alpha-alumina (R3̄c, #167), silver-for-aluminum substitution, N↑ − N↓ equivalent to 0 μB at q = +2 and 1 μB at q = +1 | HSE (remark: such values missed their lab check) | reorganisation energy λ for q = +2, starting at the q = +1 equilibrium geometry: 0.96 eV | S_HR in charge state +2, from the geometry of charge state +1: 13 | effective phonon energy at charge +2, +2/+1 configuration coordinate: 59 meV | reorganisation energy λ for q = +1, starting at the q = +2 equilibrium geometry: 1.10 eV | S_HR in charge state +1, from the geometry of charge state +2: 15 | effective phonon energy at charge +1, +2/+1 configuration coordinate: 61 meV
α-quartz silica, hydrogen at an interstitial site paired with a nitrogen-for-oxygen substitution, N↑ − N↓ equivalent to 1 μB at q = -1 and 0 μB at q = -2, higher-lying local minimum at q = -2 | r²SCAN (remark: one charge is never the lowest (negative U); the pair isn't bound at some charges; from an extrapolated curve; such values missed their lab check) | reorganisation energy λ for q = -2, starting at the q = -1 equilibrium geometry: 3.33 eV
beta-silicon nitride, hydrogen at an interstitial site paired with a germanium-for-silicon substitution, N↑ − N↓ equivalent to 1 μB at q = -2 and 0 μB at q = -3, higher-lying local minimum at q = -2 | r²SCAN (remark: it has rearranged away from the named sites; one charge is never the lowest (negative U); the pair isn't bound at some charges; such values missed their lab check) | reorganisation energy λ for q = -2, starting at the q = -3 equilibrium geometry: 1.34 eV | S_HR in charge state -2, from the geometry of charge state -3: 37 | effective phonon energy at charge -2, -2/-3 configuration coordinate: 32 meV | reorganisation energy λ for q = -3, starting at the q = -2 equilibrium geometry: 1.45 eV | S_HR in charge state -3, from the geometry of charge state -2: 43 | effective phonon energy at charge -3, -2/-3 configuration coordinate: 30 meV
anatase (titanium dioxide), cobalt-for-titanium substitution, N↑ − N↓ equivalent to 3 μB at q = +2 and 2 μB at q = +1, higher-lying local minimum at q = +2 | r²SCAN (remark: the same atoms are lower as another defect; from an extrapolated curve; such values missed their lab check) | reorganisation energy λ for q = +2, starting at the q = +1 equilibrium geometry: 0.59 eV | S_HR in charge state +2, from the geometry of charge state +1: 13
beta-silicon carbide, silver-for-silicon substitution, N↑ − N↓ equivalent to 3 μB at q = 0 and 2 μB at q = -1 | HSE (remark: the spin is unsure; such values missed their lab check) | reorganisation energy λ for q = 0, starting at the q = -1 equilibrium geometry: 0.25 eV | S_HR in charge state 0, from the geometry of charge state -1: 3.9 | effective phonon energy at charge 0, 0/-1 configuration coordinate: 53 meV | reorganisation energy λ for q = -1, starting at the q = 0 equilibrium geometry: 0.26 eV | S_HR in charge state -1, from the geometry of charge state 0: 3.9 | effective phonon energy at charge -1, 0/-1 configuration coordinate: 55 meV
diamond cubic silicon, substitutional rhenium dopant | r²SCAN with HSE06 band edges (remark: unreliable, as a larger cell changes the relaxation energy greatly) | lattice relaxation energy for electron capture by the 0 charge state: 0.14 eV
cubic gallium arsenide, vacancy on the gallium sublattice paired with a zinc-for-gallium substitution, N↑ − N↓ equivalent to 1 μB at q = -1 and 0 μB at q = -2 | HSE (remark: the same atoms are lower as another defect; the spin is unsure; the pair isn't bound at some charges; from an extrapolated curve; such values missed their lab check) | reorganisation energy λ for q = -1, starting at the q = -2 equilibrium geometry: 0.16 eV | S_HR in charge state -1, from the geometry of charge state -2: 14
monoclinic gallium oxide, vacancy on the oxygen sublattice paired with a sulfur-for-oxygen substitution, 3-fold Ga-coordinated O site (mean distance 1.91 Å) and 3-fold Ga-coordinated O site (mean distance 1.91 Å), total magnetic moment 1 μB for q = +1 and 0 μB for q = 0, metastable configuration for q = 0 | HISS (remark: one charge is never the lowest (negative U); such values missed their lab check) | reorganisation energy λ for q = +1, starting at the q = 0 equilibrium geometry: 1.99 eV | reorganisation energy λ for q = 0, starting at the q = +1 equilibrium geometry: 1.45 eV
rutile tin dioxide, sulfur-for-oxygen substitution, N↑ − N↓ equivalent to 0 μB at q = +2 and 1 μB at q = +1, higher-lying local minimum at q = +2 | HSE (remark: one charge is never the lowest (negative U); a lower electronic state was found; such values missed their lab check) | reorganisation energy λ for q = +2, starting at the q = +1 equilibrium geometry: 2.12 eV
HZO (HfZrO₄) (Pc, #7), nitrogen-for-oxygen substitution, O site, 2 Hf + 2 Zr neighbours at a mean 2.19 Å, net moment 1 μB at charge +4 and 0 μB at charge +3 | HSE (remark: it has rearranged away from the named sites; one charge is never the lowest (negative U); such values missed their lab check) | reorganisation energy λ for q = +4, starting at the q = +3 equilibrium geometry: 1.36 eV | S_HR in charge state +4, from the geometry of charge state +3: 38 | effective phonon energy at charge +4, +4/+3 configuration coordinate: 31 meV | reorganisation energy λ for q = +3, starting at the q = +4 equilibrium geometry: 1.48 eV | S_HR in charge state +3, from the geometry of charge state +4: 39 | effective phonon energy at charge +3, +4/+3 configuration coordinate: 34 meV
wurtzite aluminum nitride (P6₃mc, #186), vacancy on the nitrogen sublattice paired with a germanium-for-aluminum substitution, N↑ − N↓ equivalent to 0 μB at q = -2 and 1 μB at q = -3 | HISS (remark: such values missed their lab check) | reorganisation energy λ for q = -2, starting at the q = -3 equilibrium geometry: 0.87 eV | S_HR in charge state -2, from the geometry of charge state -3: 24 | effective phonon energy at charge -2, -2/-3 configuration coordinate: 31 meV | reorganisation energy λ for q = -3, starting at the q = -2 equilibrium geometry: 1.15 eV | S_HR in charge state -3, from the geometry of charge state -2: 33 | effective phonon energy at charge -3, -2/-3 configuration coordinate: 31 meV
monoclinic hafnium oxide, lutetium-for-hafnium substitution paired with an indium-for-hafnium substitution, N↑ − N↓ equivalent to 0 μB at q = 0 and 1 μB at q = -1 | DD-r²SCAN (remark: one charge is never the lowest (negative U); from an extrapolated curve; such values missed their lab check) | reorganisation energy λ for q = 0, starting at the q = -1 equilibrium geometry: 2.77 eV